amorphous InGaZnO4 of low density (5.53 g/cm³), O atom (bonded to 1 In, 1 Ga and 1 Zn; 3.20 Å from the defect) at interstitial H (charge -1; as H on metal; nearest metals Zn at 1.7 Å, In at 1.9 Å, Zn at 2.9 Å, In at 2.9 Å and In at 3.4 Å)
functional: HSE06 on r2SCAN geometries
remark: such values missed their lab check; a learned potential made the glass; usually not the lowest form at this charge
C_Q (e²qQ/h) of ¹⁷O: 5.51 MHz

amorphous In-Ga-Zn oxide (In:Ga:Zn = 1:3:2), O atom (bonded to 1 In, 1 Ga and 1 Zn at 1.82 to 2.08 Å), defect-free, quenched sample 5
functional: LAK on r2SCAN geometries
remark: such values missed their lab check; a learned potential made the glass
C_Q (e²qQ/h) of ¹⁷O: 5.07 MHz

amorphous oxide with a metal composition of In:Ga:Zn = 5:1:3, O atom (bonded to 3 In and 1 Ga at 1.92 to 2.41 Å), quenched, defect-free, sample ID 3
functional: DFT-r2SCAN
remark: such values missed their lab check; a learned potential made the glass
C_Q (e²qQ/h) of ¹⁷O: -2.06 MHz
quadrupolar asymmetry: 0.36

amorphous oxide with a metal composition of In:Ga:Zn = 2:1:1, O atom (bonded to 3 In and 1 Zn; to 3 In without the defect; 3.76 Å from the defect) at an O vacancy (charge +2; the missing O was bonded to 2 In and 1 Ga; nearest metals In at 2.3 Å, Ga at 2.4 Å, In at 2.4 Å, In at 2.7 Å and Ga at 3.5 Å)
functional: HSE06 on r2SCAN geometries
remark: such values missed their lab check; a learned potential made the glass; includes a lasting rearrangement of the glass
C_Q (e²qQ/h) of ¹⁷O: -1.15 MHz

amorphous InZnO_x (In/Zn = 5/1), O atom (bonded to 3 In and 1 Zn; 3.55 Å from the defect) at an O vacancy holding two H (charge +2; as one H on metal and a hydroxyl; the missing O was bonded to 3 In; nearest metals In at 2.1 Å, In at 2.1 Å, In at 2.3 Å, In at 3.4 Å and In at 3.6 Å)
functional: LAK on r2SCAN geometries
remark: such values missed their lab check; a learned potential made the glass; includes a lasting rearrangement of the glass
C_Q (e²qQ/h) of ¹⁷O: -0.72 MHz

amorphous InZnO_x (In/Zn = 1/2), O atom (bonded to 2 In and 2 Zn; 3.05 Å from the defect) at interstitial H (charge -1; as H on metal; nearest metals Zn at 1.6 Å, Zn at 1.8 Å, Zn at 2.3 Å, Zn at 3.1 Å and In at 3.3 Å)
functional: DFT-r2SCAN
remark: such values missed their lab check; a learned potential made the glass; usually not the lowest form at this charge; includes a lasting rearrangement of the glass
C_Q (e²qQ/h) of ¹⁷O: 2.51 MHz
quadrupolar asymmetry: 0.70

amorphous oxide with a metal composition of In:Ga:Zn = 3:1:2, O atom (bonded to 1 In, 1 Ga and 1 Zn at 1.82 to 2.13 Å), quenched, defect-free, sample ID 2
functional: DFT-r2SCAN
remark: such values missed their lab check; a learned potential made the glass
C_Q (e²qQ/h) of ¹⁷O: 5.08 MHz
quadrupolar asymmetry: 0.56

amorphous oxide with a metal composition of In:Ga:Zn = 3:2:1, O atom (bonded to 2 In and 1 Ga; 3.46 Å from the defect) at an O vacancy holding two H (charge 0; as two H on metals; the missing O was bonded to 2 In, 1 Ga and 1 Zn; nearest metals Zn at 1.9 Å, Ga at 2.1 Å, In at 2.5 Å, In at 3.1 Å and In at 3.6 Å)
functional: HSE06 on r2SCAN geometries
remark: such values missed their lab check; a learned potential made the glass
C_Q (e²qQ/h) of ¹⁷O: 6.02 MHz

amorphous Ga-Zn oxide (Ga:Zn = 5:1), O atom (bonded to 3 Ga at 1.84 to 1.96 Å) (the lower in coupling of 2 such), defect-free, quenched sample 2
functional: DFT-r2SCAN
remark: such values missed their lab check; a learned potential made the glass
C_Q (e²qQ/h) of ¹⁷O: 4.67 MHz
quadrupolar asymmetry: 0.36

amorphous oxide with a metal composition of In:Ga:Zn = 2:1:3, O atom (bonded to 2 In and 2 Zn at 1.92 to 2.48 Å), quenched, defect-free, sample ID 2
functional: LAK on r2SCAN geometries
remark: such values missed their lab check; a learned potential made the glass
C_Q (e²qQ/h) of ¹⁷O: 3.21 MHz

amorphous oxide with a metal composition of In:Ga:Zn = 4:2:3, O atom (bonded to 1 In, 1 Ga and 2 Zn; 3.79 Å from the defect) at interstitial H (charge +1; as a hydroxyl; nearest metals Ga at 2.5 Å, In at 2.5 Å, In at 2.6 Å, Ga at 2.7 Å and In at 2.8 Å)
functional: DFT-r2SCAN
remark: such values missed their lab check; a learned potential made the glass
C_Q (e²qQ/h) of ¹⁷O: 2.82 MHz
quadrupolar asymmetry: 0.30

Ga₂O₃ in the amorphous phase, O atom (bonded to 3 Ga; 2.72 Å from the defect) at an O vacancy holding one H (charge +1; as H on metal; the missing O was bonded to 3 Ga; nearest metals Ga at 1.7 Å, Ga at 1.9 Å, Ga at 2.1 Å, Ga at 3.3 Å and Ga at 3.4 Å)
functional: DFT-r2SCAN
remark: such values missed their lab check; a learned potential made the glass
C_Q (e²qQ/h) of ¹⁷O: 3.97 MHz
quadrupolar asymmetry: 0.23